| crystal | symmetry | system | method | result |
|---|---|---|---|---|
| wurtzite AlN | P63mc | Pd on Al's site, charge +2, spin 1/2, about Cs symmetry, nucleus: N with 3 Al at 1.96 Å and 1 Pd at 2.00 Å, 2.0 Å from the atom with the most spin | DD-PBE0 on HSE06 geometries | isotropic ¹⁴N hyperfine coupling a 1.07 MHz; axial ¹⁴N hyperfine coupling b (A∥ = a + 2b) 2.23 MHz; quadrupole coupling eQVzz/h of ¹⁴N 5.48 MHz; net spin on the atom (in its Voronoi cell) 0.003 electrons |
| gallium mononitride (GaN) | - | Rh interstitial, charge +1, spin 1, about C3v symmetry, nucleus: N with 4 Ga at 1.94 to 2.05 Å and 1 Rh at 2.42 Å, 2.42 Å from the atom with the most spin, mean of 3 alike | HSE06 | isotropic ¹⁴N hyperfine coupling a 18.8 MHz; axial ¹⁴N hyperfine coupling b (A∥ = a + 2b) 2.37 MHz; quadrupole coupling eQVzz/h of ¹⁴N -0.58 MHz; field-gradient asymmetry η 0.58; net spin on the atom (in its Voronoi cell) 0.091 electrons; net s spin on the atom (in its PAW sphere) 0.013 electrons |